First-principles data

Si(001) slab with 1 fewer Si and an additional 1 B, 1 P and 1 H (config. 719140); PBEsol; energy relative to the starting structure: 0.00 eV